We ran HSE on stannite InZn2CuSe4 and found that its computed min. direct gap is 1.292 eV.